Calculations on a (010)-oriented surface of HfRuSi in Pnma, orthorhombic (8.1 Å thick layer) with HSE06 yield an E_vac − EF of 4.53 eV.